Simulation summary

At the r²SCAN level, cubic HfFeRu2 (space group No. 225) shows a D_calc of 12.04 g/cc, an energy above the convex hull of competing phases of 83 meV per atom, a cohesion energy of 6.25 eV/atom and a DOS at the Fermi level of 0.66 per eV per atom.

At the r²SCAN level, Zr3Nb2Si3N (space group P63/mcm) shows a D_calc of 6.50 g/cc, an energy above the convex hull of competing phases of -12 meV per atom, a cohesion energy of 6.57 eV/atom and a DOS at the Fermi level of 0.50 per eV per atom.

At the r²SCAN level, Zr6NiAl2 (space group P-62m) shows a D_calc of 6.00 g/cc, an energy above the convex hull of competing phases of 7 meV per atom, a cohesion energy of 5.48 eV/atom and a DOS at the Fermi level of 1.10 per eV per atom.

According to r²SCAN, NaHg (space group Pm-3m) has a D_calc of 7.47 g/cc, an energy above the convex hull of competing phases of 14 meV per atom, a cohesion energy of 1.02 eV/atom and a DOS at the Fermi level of 0.42 per eV per atom.

According to r²SCAN, Chevrel phase InMo6Se8 (space group R-3) has a D_calc of 6.74 g/cc, an energy above the convex hull of competing phases of 32 meV per atom, a cohesion energy of 4.34 eV/atom and a DOS at the Fermi level of 0.63 per eV per atom.

At the r2SCAN+rVV10 level, alpha-quartz-type AlPO4 shows a D_calc of 2.69 g/cc, an energy above the convex hull of competing phases of -67 meV per atom and a cohesion energy of 6.00 eV/atom. When it is measured, the density is 2.616 g/cm³ (berlinite, X-ray cell).

According to r2SCAN+rVV10, monoclinic ZrBr4 (space group No. 13) has a D_calc of 4.25 g/cc, an energy above the convex hull of competing phases of -174 meV per atom and a cohesion energy of 3.96 eV/atom. As measured, ZrBr4 (Pa-3) has a cohesive energy of 3.75 eV per atom (heats of formation). As measured, ZrBr4 (phase not stated) has a density of 3.98 g/cm³ (cubic).

According to r²SCAN, tetragonal CuBe2AlB2 (space group No. 115) has a D_calc of 3.69 g/cc, an energy above the convex hull of competing phases of 236 meV per atom, a cohesion energy of 4.49 eV/atom and a DOS at the Fermi level of 0.25 per eV per atom.

According to r²SCAN, cubic BeAlB (space group No. 216) has a D_calc of 2.56 g/cc, a cohesion energy of 4.61 eV/atom and a DOS at the Fermi level of 0.013 per eV per atom.

At the r2SCAN+rVV10 level, PbGeO3 (space group R-3) shows a D_calc of 7.25 g/cc, an energy above the convex hull of competing phases of -17 meV per atom and a cohesion energy of 4.83 eV/atom. In experiments on PbGeO3 (phase not stated), the density is 6.54 g/cm³ (single crystal).

At the r2SCAN+rVV10 level, tetragonal NdOBr (space group No. 129) shows a D_calc of 6.52 g/cc and an energy above the convex hull of competing phases of -156 meV per atom.

At the r²SCAN level, trigonal Y2Zn3P4 (space group No. 156) shows a D_calc of 4.58 g/cc, an energy above the convex hull of competing phases of -2 meV per atom, a cohesion energy of 3.91 eV/atom and a DOS at the Fermi level of 0.03 per eV per atom.

At the r2SCAN+rVV10 level, CaPbCl4 (space group P4/mmm) shows a D_calc of 4.08 g/cc, an energy above the convex hull of competing phases of 42 meV per atom and a cohesion energy of 3.86 eV/atom.

According to r²SCAN, rhombohedral IrF3 (space group No. 167) has a D_calc of 8.52 g/cc and an energy above the convex hull of competing phases of -54 meV per atom.

According to r2SCAN+rVV10, Na3Br (space group P4/nmm) has a D_calc of 1.87 g/cc, an energy above the convex hull of competing phases of 68 meV per atom, a cohesion energy of 2.05 eV/atom and a DOS at the Fermi level of 0.29 per eV per atom.

At the r²SCAN level, tetragonal NH4BI4 (space group No. 88) shows a D_calc of 3.56 g/cc and a cohesion energy of 2.83 eV/atom.

According to r2SCAN+rVV10, GaAlCl4 (space group Pnna) has a D_calc of 2.52 g/cc, an energy above the convex hull of competing phases of 30 meV per atom and a cohesion energy of 3.53 eV/atom.

At the r²SCAN level, cubic SrPd (space group No. 225) (non-spin-polarized) shows a D_calc of 5.51 g/cc, a cohesion energy of 3.37 eV/atom and a DOS at the Fermi level of 0.04 per eV per atom.

According to r2SCAN+rVV10, rhombohedral K2(N3)Cl (space group No. 166) has a D_calc of 1.83 g/cc, an energy above the convex hull of competing phases of 33 meV per atom and a cohesion energy of 3.82 eV/atom.

According to r2SCAN+rVV10, monoclinic Cs3LiHf4S10 (space group No. 8) has a D_calc of 4.85 g/cc and a cohesion energy of 5.22 eV/atom.

According to r²SCAN, orthorhombic LaAu3CdIn3 (space group No. 25) has a D_calc of 10.40 g/cc, a cohesion energy of 3.34 eV/atom and a DOS at the Fermi level of 0.424 per eV per atom.

According to r²SCAN, monoclinic YAl3O6 (space group No. 12) has a D_calc of 4.04 g/cc, an energy above the convex hull of competing phases of 90 meV per atom and a cohesion energy of 6.59 eV/atom.

At the r2SCAN+rVV10 level, trigonal Ta2Si2CN4 (space group No. 164) shows a D_calc of 8.38 g/cc, an energy above the convex hull of competing phases of 150 meV per atom, a cohesion energy of 6.99 eV/atom and a DOS at the Fermi level of 0.15 per eV per atom.

According to r²SCAN, rhombohedral Ta4ReC5 (space group No. 160) has a D_calc of 14.72 g/cc, an energy above the convex hull of competing phases of 142 meV per atom, a cohesion energy of 8.17 eV/atom and a DOS at the Fermi level of 0.22 per eV per atom.

According to r2SCAN+rVV10, Li5Pd2 (space group P4/mbm) has a D_calc of 3.83 g/cc, an energy above the convex hull of competing phases of 12 meV per atom, a cohesion energy of 2.68 eV/atom and a DOS at the Fermi level of 0.26 per eV per atom.

According to optB86b-vdW, orthorhombic Te2I (space group No. 47) has a D_calc of 6.16 g/cc, an energy above the convex hull of competing phases of 82 meV per atom and a DOS at the Fermi level of 0.52 per eV per atom. Measurements on Te2I (Pnma) find a density of 5.86 g/cm³ (single crystal, observed density, direct density measurement).

According to rev-vdW-DF2, CaPbBr4 (space group P21/c) has a D_calc of 4.56 g/cc and an energy above the convex hull of competing phases of 25 meV per atom.

According to r2SCAN+rVV10, monoclinic NIO5 (space group No. 8) has a D_calc of 3.04 g/cc, an energy above the convex hull of competing phases of 96 meV per atom and a cohesion energy of 3.08 eV/atom.

At the r2SCAN+rVV10 level, rhombohedral Li3BiTe3 (space group No. 161) shows a D_calc of 5.13 g/cc, an energy above the convex hull of competing phases of 79 meV per atom and a cohesion energy of 2.91 eV/atom.

At the r²SCAN level, cubic ZrAu2Zn (space group No. 225) shows a D_calc of 12.86 g/cc, an energy above the convex hull of competing phases of -2 meV per atom, a cohesion energy of 4.01 eV/atom and a DOS at the Fermi level of 0.38 per eV per atom.

According to r²SCAN, Heusler LiAg2Sn (space group No. 225) has a D_calc of 7.82 g/cc, an energy above the convex hull of competing phases of 9 meV per atom, a cohesion energy of 2.84 eV/atom and a DOS at the Fermi level of 0.23 per eV per atom.

At the r²SCAN level, orthorhombic PbLuCuS3 (space group No. 63) shows a D_calc of 7.15 g/cc, an energy above the convex hull of competing phases of -12 meV per atom and a cohesion energy of 4.59 eV/atom. In the lab, PbLuCuS3 (phase not stated) shows a density of 7.124 g/cm³ (orthorhombic, calculated from X-ray cell).